BiLiCs2F6 (#225); r²SCAN; cell volume per atom 17.6 Å³/atom
Sc2VCo2 (C2/c); r²SCAN; cell volume per atom 15.9 Å³/atom
GaTlP4O12 (#12); r²SCAN; cell volume per atom 14.7 Å³/atom
V2Ru5Ir (Amm2); r²SCAN; cell volume per atom 13.5 Å³/atom
Pt5PdY4 (#12); r²SCAN; cell volume per atom 20.4 Å³/atom
ordered Na0.75Li0.25H (#65); r²SCAN; cell volume per atom 12.4 Å³/atom
SrPtIn (P-62m); r²SCAN; cell volume per atom 24.4 Å³/atom
Pd2Mg2Ca (#139); r²SCAN; cell volume per atom 20.8 Å³/atom
CeAgKBr6 (#163); r²SCAN+rVV10; cell volume per atom 34.7 Å³/atom
SnSrTeO6 (#163); r²SCAN; cell volume per atom 14.6 Å³/atom
CaBi2F8 (I4/mmm); r²SCAN; cell volume per atom 15.7 Å³/atom
NaBaH (P4/nmm); r²SCAN+rVV10; cell volume per atom 34.1 Å³/atom
Sn2CrSe4 (#55); r²SCAN; cell volume per atom 25.6 Å³/atom
Rb3CeP2Se8 (P21/c); r²SCAN+rVV10; cell volume per atom 30.8 Å³/atom
TaLaSr2O6 (#12); r²SCAN; cell volume per atom 15.2 Å³/atom
RbNaReH9 (Pnma); r²SCAN; cell volume per atom 11.0 Å³/atom
AlZn3Pt12 (#123); r²SCAN; cell volume per atom 14.8 Å³/atom
Ti5WMn6 (Cmmm); r²SCAN; cell volume per atom 13.3 Å³/atom
Zr2NiAl (P-1); r²SCAN; cell volume per atom 17.9 Å³/atom
PuMnNaCl6 (#163); r²SCAN+U; cell volume per atom 26.9 Å³/atom
FeVHf (#38); r²SCAN; cell volume per atom 15.3 Å³/atom
SnInMgLa (#47); r²SCAN; cell volume per atom 26.9 Å³/atom
BiYO2S (#11); r²SCAN; cell volume per atom 18.4 Å³/atom
Ta3MnS8 (#186); r²SCAN; cell volume per atom 20.3 Å³/atom